{"compound": "HfO2 in the antipolar orthorhombic phase, space group Pbca (No. 61)", "system": "epitaxial constraint: polar phase (101), biaxial strain -3%, orientation chosen by lowest energy for this phase", "method": "PBEsol", "remark": "not checked against measurements", "shortest cell edge in the pseudocubic setting [Å]": 4.867, "intermediate edge length of the pseudocubic cell [Å]": 5.029, "longest edge of the pseudocubic cell [Å]": 5.212}